DFT results

LaMnIn5 [P4/mmm] (+1% biaxial strain in the (100) plane) was studied in WC, where its net magnetic moment μ equals 0.39 μB/atom.